Calculated properties

| formula | space group | system | method | remark | result |
|---|---|---|---|---|---|
| hexagonal GaN (gallium mononitride) | P63mc, hexagonal | sulfur on the nitrogen site at the undissociated basal-plane screw dislocation, Burgers vector 1/3⟨11-20⟩, line along ⟨11-20⟩, core structure: shuffle set, in the middle of a six-membered ring, one defect per 12.7 Å of line | DFT-r2SCAN | - | distance between sulfur and its closest atom in the bulk, charge +1 2.25 Å; q_Löwdin(S), bulk, defect charge +1 -0.09 e |
| fluorinated monoclinic HfO2(-111), with 18.3 F per nm² | - | Al atom (bonded to 2 C and Cl, and to F of the surface) of intact adsorbed AlMe2Cl, coverage 0.76 per nm² | r²SCAN ΔSCF on r²SCAN+rVV10 geometries | its lab check passed, but had no case like this; the surface is metastable, as it has a lower form; its calibration, in a metal, may not carry over; a bond of the surface opens | Al 2p3/2 core-level binding energy (CLBE, from the surface's pre-adsorption vacuum level, aligned to one measured peak) 79.70 eV |
| the aqueous oxidation of the Si-Si bond of Si(SiH3)2F-SiH3 (a cluster model of silicon) by H2O2 with F⁻ | - | 3 further explicit waters, etchant at 1 mol/L, its parts already together, multistep oxidation | ωB97M-V/SMD//B3LYP-D4 | this method missed its lab check | Gibbs free energy of activation ΔG‡ at 25 °C for the greatest climb from the reactants or any previously reached minimum 50.2 kJ/mol; log10(k_Eyring/s⁻¹) per bond at 25 °C with 1 mol/L pre-associated etchant 4.0 |
| amorphous oxide with a metal composition of In:Ga:Zn = 2:1:1 | - | metal with a share of the trapped electrons at interstitial H (charge -1; with two electrons trapped on metals) | HSE06 on r²SCAN geometries | such values missed their lab check, which had only other elements; a learned potential made the glass; most sites may ionize in a larger cell; some sites aren't minima in HSE06; most sites include a lasting rearrangement of the glass; most sites are probably less stable than at charge +1 | ¹¹⁵In NMR quadrupolar coupling magnitude abs(C_Q), averaged over 45 In sites 285 MHz; lowest absolute value of C_Q(¹¹⁵In) across 45 sites occupied by indium 125 MHz; max. absolute ¹¹⁵In QCC (C_Q, 45 In sites) 541 MHz; spread (1 s.d.) in the absolute value of the nuclear quadrupole coupling constant C_Q of ¹¹⁵In among 45 sites where the atom is indium 95 MHz; 10-site mean of the magnitude of C_Q = eQV_zz/h for In-115 bound to 3 O 351 MHz; 24-site mean of the magnitude of C_Q = eQV_zz/h for In-115 bound to 4 O 272 MHz |
| reaction Ti(N(CH3)2)4* → Ti(N(CH3)2)3* + N(CH3)2* on Si-terminated C54-TiSi2(111) precovered with 8.8 Si per nm² | - | in-plane cell area 1.82 nm² | harmonic transition-state theory on optB88-vdW//rev-vdW-DF2 | the same calculation in rev-vdW-DF2 missed its lab check on clean surfaces' barriers; the barrier may be far too high, as the path may not begin at the reactant's lowest pose; the search may have missed a lower arrangement of the layer | base-10 logarithm of the forward reaction rate constant in s⁻¹ at 200 °C 7.2; base-10 logarithm of the forward reaction rate constant in s⁻¹ at 300 °C 8.0 |
| IrAl3 | P63/mmc | Na3As-type structure, in shear on (01-10) along [2-1-10], other stresses relaxed | DFT-r2SCAN | this method missed its lab check; the crystal gives way abruptly | ideal shear strength (first maximum of the true stress) 11.5 GPa |
| reaction Sn(OH)3-OSn(OH)3 + HO2⁻ (aq, Sn-O cleavage, anion O-O bond kept, SnO2 cluster model) | - | 3 additional explicit water molecules, 1 M etchant, pathway in which the metal first binds the incoming group | ωB97M-V/SMD//B3LYP-D4 | this method missed its lab check; no saddle was found, so a constrained structure stands in for it; includes the metal's uptake of water; the metal may hold too few waters; forms with a further bridge, which can be much lower, were left out | ΔG(separated reactants → Sn-O cleavage TS3) at 25 °C -103.2 kJ/mol |
| aqueous-phase rupture of the Si–O linkage by the HF2⁻ ion in gallium silicate modeled as the cluster SiF3-OGa(OH)2(H2O) | - | explicit solvation by 3 further H2O, 1 mol dm⁻³ etchant, by an associative mechanism | PBE0-D3(BJ)/SMD//B3LYP-D4 | this method missed its lab check; the metal has fewer neighbors than in many solids, so may react far more easily than its film; the metal may hold too few waters; forms with a further bridge, which can be much lower, were left out | Gibbs free energy of activation ΔG‡ at 25 °C for the greatest climb from the reactants or any previously reached minimum 44.2 kJ/mol; log10 of the reaction rate per bond in 1/s from the Eyring equation at 25 °C with 1 M etchant 5.1 |
| Pca2₁ ZrO2 with an uncompensated oxygen-vacancy concentration of 1.56% of the O sublattice | - | biaxially strained (+2%) (001) film, Zr32O63 cell, single-domain reversal with O anions crossing the cation planes, through the Pbcm structure | HSE06 on r²SCAN+rVV10 geometries | - | calculated bandgap energy (at the transition state) 2.33 eV |
| tetragonal MoSi2 (moly disilicide) | I4/mmm, tetragonal | F(i) diffusion, direction of minimum diffusion coefficient: [001] | RPBE + harmonic transition-state theory on rescaled r²SCAN geometries and vibrations | not checked against measurements; most of the impurity would be trapped at vacancies, so a measured diffusivity would be lower | common logarithm of the diffusion constant in m² s⁻¹ at 100 °C -14.4; common logarithm of the diffusion constant in m² s⁻¹ at 400 °C -10.9; common logarithm of the diffusion constant in m² s⁻¹ at 800 °C -9.3; apparent activation energy of the diffusion coefficient at 400 °C 0.58 eV; log10 of the diffusion pre-exponential factor D0 (m²/s) at 400 °C -6.5 |
| bare amorphous Al2O3 | - | surface O atom (bonded to 3 Al, and to Ti of the adsorbate; 0.5 Å below the adsorbate-free surface's top heavy atom) beside intact adsorbed TiCl4, coverage 0.90 per nm² | HSE06 ΔSCF on r²SCAN+rVV10 geometries | its lab check passed, but had no case like this; one small patch, and a learned potential made the glass; at best metastable, as a reacted form is lower | O 1s core-level binding energy (CLBE, from the surface's pre-adsorption vacuum level, aligned to one measured peak) 536.99 eV; O 1s CLS relative to the substrate component 0.16 eV |
| Al2SbAs | P-4m2 | Ir on Al's site, an ordered alloy | DFT-HSE06 | - | nearest-neighbour Ir–As distance, charge state +1 2.40 Å; distance of the Ir atom from the lattice site, charge +1 0.21 Å; nearest-neighbour Ir–As distance, charge state 0 2.40 Å; distance of the Ir atom from the lattice site, charge 0 0.32 Å; nearest-neighbour Ir–As distance, charge state -1 2.42 Å; distance of the Ir atom from the lattice site, charge -1 0.28 Å |